Computed values

Within r2SCAN+rVV10, Ba3OSb4 (P2_1/c) is found to have a Pugh's ratio B/G of 2.19, a longitudinal sound velocity of 2.92 km s⁻¹, a shear wave velocity of 1.56 km s⁻¹, an average acoustic velocity of 1.74 km s⁻¹, a Debye temperature T_D of 160 K and an amorphous limit of the lattice thermal conductivity of 0.32 W/m·K.
La2MgZn16 intermetallic (R3m) was studied in r2SCAN, where its intraband plasma frequency equals 3.84 eV, its Fermi velocity v_F (rms) equals 6.52 ×10⁵ m/s, its bulk resistivity × electron mean free path equals 22.7 ×10⁻¹⁶ Ω m², its smallest intraband plasma frequency equals 3.77 eV, its maximum plasma frequency equals 3.98 eV and its product of bulk resistivity and mean free path (ρ_0λ) along the optimal axis equals 22.3 ×10⁻¹⁶ Ω m².
Within r2SCAN, the yttrium scandium arsenide YSc2As3 (Immm) is found to have a volume of 22.0 Å3/atom.
Within r2SCAN, the potassium copper zirconium sulfide KCuZrS3 (Cmcm) is found to have a Bader volume averaged over K sites of 20.4 Å^3, a Bader volume averaged over Cu sites of 12.6 Å^3, a Bader volume averaged over Zr sites of 12.4 Å^3 and a Bader volume averaged over S sites of 28.1 Å^3.
Ca5Co3O16Si4 (P-1) was studied in r2SCAN+U, where its electron density-of-states effective mass equals 7.1 mₑ, its effective density of states in the conduction band at 300 K equals 4.7e+20 per cm³, its energy separation to the next conduction band of the same spin equals 0.02 eV, its energy distance to the bottom of the conduction band of opposite spin equals 0.44 eV, its valence-band hole effective mass equals 3.6 mₑ and its hole density-of-states effective mass equals 2.8 mₑ.
ScCuIn2 (Cmcm) was studied in r2SCAN, where its C44 equals 41.9 GPa, its C55 equals 71.3 GPa and its C66 equals 29.8 GPa.
Within r2SCAN+rVV10, I5IrTe8 (P-1) is found to have a volume of 35.9 Å3/atom.
Bi4As2S3 (P-3m1) was studied in r2SCAN+rVV10, where its mean Bader charge on bismuth atoms equals 1.05 e, its mean Bader charge on arsenic atoms equals -0.83 e and its mean Bader charge on sulfur atoms equals -0.84 e.
the nickel boride NiB (Cmcm) was studied in r2SCAN, where its real part ε_1 of the complex permittivity for 633 nm light equals 5.9 and its dielectric loss factor ε″ at 633 nm wavelength equals 20.
Within r2SCAN, B2Bi24O39 (P1) is found to have an energy above the convex hull of 35 meV/atom, a cohesive energy (E_coh) of 4.10 eV/atom, a theoretical density of 9.00 g/cm3 and a ΔE_f with SOC of -1.206 eV/atom.
Within r2SCAN, Mn2CoPt9 (P4/mmm) is found to have an intraband plasma frequency of 5.43 eV, a Fermi velocity v_F (rms) of 4.73 ×10⁵ m/s, a bulk resistivity × electron mean free path of 8.98 ×10⁻¹⁶ Ω m², a smallest intraband plasma frequency of 4.93 eV, a maximum plasma frequency of 5.66 eV and a product of bulk resistivity and mean free path (ρ_0λ) along the optimal axis of 8.37 ×10⁻¹⁶ Ω m².
Within r2SCAN+rVV10, the tungsten molybdenum selenide WMo2Se6 (P3m1) is found to have an energy spacing of the two uppermost valence bands of 0.10 eV.
Within r2SCAN, La3Mg2Pt3In intermetallic (Amm2) is found to have a formation energy of -1.01 eV/atom.
Within r2SCAN, H3NaO6Se2 (P2_1/c) is found to have a C44 of 22.7 GPa, a C55 of 14.9 GPa, a C66 of 14.3 GPa, a C15 of -2.6 GPa, a C25 of -4.0 GPa and a C35 of -2.0 GPa.
Within r2SCAN, La2Ag2Sn intermetallic (P4/mbm) is found to have a volume of 26.9 Å3/atom.
Within r2SCAN, the potassium lead oxide K2PbO3 (Cmc2_1) is found to have an electron m* (∥ c) of 0.40 mₑ, an electron m* (∥ a) of 0.64 mₑ and an electron mass parallel to the b-axis of 0.64 mₑ.
the barium calcium cadmium bromide BaCaCdBr6 (P-31c) was studied in HSE06, where its theoretical electronic band gap equals 4.87 eV.
the palladium titanium telluride Pd2TiTe6 (C2/m) was studied in r2SCAN+rVV10, where its interband contribution to ε_2 at 3 eV equals 13 and its interband contribution to ε_2 at 5 eV equals 4.2.
Within r2SCAN, Ti8NiAg3 intermetallic (P4/mmm) is found to have an intraband plasma frequency of 2.77 eV, a Fermi velocity v_F (rms) of 3.08 ×10⁵ m/s, a bulk resistivity × electron mean free path of 21.5 ×10⁻¹⁶ Ω m², a smallest intraband plasma frequency of 2.60 eV, a maximum plasma frequency of 2.86 eV and a product of bulk resistivity and mean free path (ρ_0λ) along the optimal axis of 20.6 ×10⁻¹⁶ Ω m².
Within r2SCAN, ZrIrAs (Imm2) is found to have a partial DOS of Zr 4d states at E_F per eV and Zr atom of 0.52, a partial DOS of Ir 5d states at E_F per eV and Ir atom of 0.24, a partial DOS of As 4s states at E_F per eV and As atom of 0.019 and a partial DOS of As 4p states at E_F per eV and As atom of 0.12.
Within r2SCAN+U, the lutetium plutonium oxide LuPu2O4 (Fd-3m) is found to have a magnitude of the O quadrupole coupling constant of 0.587 MHz and a highest NQR transition frequency for O of 0.176 MHz.
the gadolinium yttrium oxide Gd3Y5O12 (P1) was studied in r2SCAN, where its C45 equals 9.0 GPa, its C46 equals 0.2 GPa and its C56 equals 0.0 GPa.
Within r2SCAN+U, the tin tungsten oxide Sn5W8O22 (P6_3/m) is found to have an effective mass of electrons of 2.90 mₑ.
Within r2SCAN, Zr3TiPd2 intermetallic (Cmmm) is found to have a formation energy of -0.39 eV/atom.
Within r2SCAN, the calcium hafnium nitride CaHf4N6 (Cmcm) is found to have a band gap pressure coefficient of -13.8 meV/GPa, a theoretical ∂E_g/∂(ln V) of 2.66 eV, a theoretical dE_g^dir/d ln V of 2.66 eV and a B of 193 GPa.
Within r2SCAN, the manganese titanium sulfide Mn2TiS4 (C2/m) is found to have a formation energy of -1.22 eV/atom.
Ge4Se9 (Pca2_1) was studied in HSE06, where its theoretical electronic band gap equals 2.28 eV.
Within r2SCAN, the zirconium cobalt arsenide ZrCo6As4 (P-6m2) (remark: metallic, and in good metals electrons carry most of the heat) is found to have a Pugh's ratio B/G of 2.11, a longitudinal sound velocity of 5.64 km s⁻¹, a shear wave velocity of 3.04 km s⁻¹, an average acoustic velocity of 3.40 km s⁻¹, a Debye temperature T_D of 430 K and an amorphous limit of the lattice thermal conductivity of 1.2 W/m·K.
the strontium zinc selenide Sr2ZnSe3 (Pnma) was studied in r2SCAN+rVV10, where its effective hole mass along the crystallographic c axis equals 0.82 mₑ, its a-axis hole effective mass equals 0.95 mₑ and its m_h* (∥ b) equals 2.1 mₑ.
Within r2SCAN+rVV10, the cesium bismuth neptunium selenide Cs3Bi2NpSe6 (C2/m) is found to have a magnitude of the spin contribution to the neptunium magnetic moment in the presence of SOC of 3.60 μ_B.
Within r2SCAN shifted to the HSE06 gap, the sodium magnesium hafnium sulfide Na2MgHf2S6 (C2/m) is found to have a refractive index at 589 nm normal to the ab plane of 2.34, an index of refraction along b at a wavelength of 589 nm of 2.61 and a RI at 589 nm (along a) of 2.62.
the sodium protactinium fluoride Na3PaF7 (Cm) was studied in HSE06, where its theoretical electronic band gap equals 2.97 eV.